Calculated properties

According to GFN1-xTB (tight binding), PbSi5C6 (Cm) has a hole mass (harmonic mean over directions) of 1.386 m_e.